Computed values

At the PBEsol level, a substitutional H impurity at the O site (H(O)) (3-fold site) in sodalite-type Al6Ca4O13 (substitution level 1/26) (remark: doubtful) shows a net spin magnetization integrated over the cell of 0.407 μB and a maximum local spin moment of 0.004 μB.
At the PBEsol level, NbYN2O [Pmc2_1] shows a direction-averaged hole mass mh (harmonic mean) of 0.897 m₀, a GH of 67.35 GPa, a Hill-averaged Young's modulus of 179.4 GPa, a VRH Poisson's ratio of 0.332 and a longitudinal sound velocity vl (polycrystalline) of 6.753 km/s.
According to vdW-DF3-opt1, the (010) NbYN2 surface [Pnma] (6.5 Å thick film) has a near-Fermi-level density of states (DOS, window half-width ≈ 0.2 eV) of 0.507 states/eV per atom.
At the HSE06 level, the (010) IrPTe surface [Pca2_1] (6.1 Å thick film) shows a calculated lowest direct bandgap of 1.601 eV.
According to r2SCAN, Ru substituting for Al in Al [I4/mmm] (3.12% Ru) has a length of lattice vector a of 2.813 angstrom, a lattice constant c of 3.964 angstrom, an average distance from the impurity site to the 12 nearest atoms of 2.748 angstrom and a per-atom volume change ΔV/V0 of -1.423 %.
According to BEEF-vdW, a neutral In-on-As antisite defect (In(As)) (next to 4 Ga) in ordered In0.5Ga0.5As [Pmm2] (relative to the pure elements, supercell of 24 atoms) (remark: doubtful: it includes the strain energy of another functional's geometry) has an energy of formation of 2.29 eV.
According to PBEsol, the (101) Au4ZrSc5 surface [P4/mmm] (9.8 Å thick film) has a near-Fermi-level density of states (DOS, window half-width ≈ 0.2 eV) of 1.163 states/eV per atom.
According to HSE06, a substitutional Zr impurity at the Sc site (Zr(Sc)) (site 2 of 4) in InSc4YN6 [Pm] (substitution level 1/16) has a calculated widest band gap in the vicinity of the Fermi level of 1.510 eV and a calculated occupied-unoccupied gap of 0.000 eV.
According to PBEsol, the (110) surface of Mg2SeTe [I-42d] (17.5 Å film) has a conduction band minimum below the vacuum level of 3.57 eV.
According to LDA, a neutral S-site vacancy (V(S)) in a sheet of Sn2HfS2Se4 (relative to the pure elements, supercell of 27 atoms) (remark: doubtful: it includes the strain energy of another functional's geometry) has an energy of formation of 1.11 eV.
According to PBEsol, UCsO3Br [P2_1/m] has a GH of 13.74 GPa, a Hill-averaged Young's modulus of 34.66 GPa, a max. Γ phonon freq. (computed cell) of 845.5 cm^-1, a VRH Poisson's ratio of 0.261, a longitudinal sound velocity vl (polycrystalline) of 2.692 km/s and a transverse acoustic velocity vT in polycrystalline form of 1.531 km/s.
According to vdW-DF, HgAg2Pd4Ta2 [Cm] has a near-Fermi-level density of states (DOS, window half-width ≈ 0.4 eV) of 0.505 states/eV per atom.
At the r2SCAN level, a substitutional Ti impurity at the In site (Ti(In)) in blue gold (In2Au) (substitution level 1/16) shows a near-Fermi-level density of states (DOS, window half-width ≈ 0.4 eV) of 0.388 states/eV per atom.
According to r2SCAN, the (110) WTaSi4 surface [P4/mmm] (4.6 Å thick film) has a specific surface energy of 2.27 J/m2.
At the HSE06 level, the (100) Ni2PtRu3 surface [Pmma] (5.6 Å thick film) shows a near-Fermi-level density of states (DOS, window half-width ≈ 0.2 eV) of 0.942 states/eV per atom.
According to PBEsol, the (100) Ga2CuPtCa surface [I-4m2] (6.2 Å thick film) has an E_vac − EF of 3.73 eV.
At the HSE06 level, a neutral Ca vacancy in CaRhZn [C2/m] (36-atom cell) shows a near-Fermi-level density of states (DOS, window half-width ≈ 0.4 eV) of 0.373 states/eV per atom.
According to PBEsol, a neutral Zn vacancy (site 3 of 3) in Ba2Zn4Ga3Si [P-4m2] (30-atom cell, from the pure elements) has an energy of formation of 1.05 eV.
At the r2SCAN level, a neutral Te-site vacancy (V(Te)) (5-fold site) in YTe2 [P4/nmm] (24-atom host supercell, Y-rich regime) shows an energy of formation of 1.44 eV.
At the r2SCAN level, the (11-20) Al3GaBAs5 surface [R3m] (3.9 Å thick film) shows a conduction band minimum below the vacuum level of 3.73 eV.
At the MACE-MPA-0 (machine-learned potential) level, the (11-20) Ni2Co4Ir surface [R3m] (3.8 Å thick film) shows a specific surface energy of 2.41 J/m2.
According to PBEsol, the (010) ordered Si0.5Ge0.5O2 surface [Cmmm] (12.3 Å thick film) has a specific surface energy of 1.12 J/m2.
According to MACE-MPA-0 (machine-learned potential), Al2ZnNiIr2Zr3 [Amm2] has a lowest zone-centre optic mode frequency (negative when imaginary) of 91.53 cm^-1.
According to PBEsol, a (010) film of Ca2PtP (about 9 Å thick (on the ordered crystal's own axes)) has a near-Fermi-level density of states (DOS, window half-width ≈ 0.2 eV) of 0.535 states/eV per atom.